Simulation summary

Crystal & Symmetry & Method & Result \\
\hline
Yb$_{4}$Mg$_{3}$H$_{14}$ & P$\bar{6}$2m & r²SCAN & ⟨ε$_{∞}$⟩ 8.76 \\
CuGa5Te8 & C2 & r²SCAN+rVV10 and r²SCAN & ⟨ε$_{∞}$⟩ 10.54 \\
AlTiNbO6 & P42nm & r²SCAN & ⟨ε$_{∞}$⟩ 5.57 \\
Na3GaS3 & P21/c & r²SCAN & ⟨ε$_{∞}$⟩ 3.70; orientationally averaged static dielectric constant ε(0) 9.6; average polar optical phonon (POP) energy 30 meV; average phonon energy 22 meV \\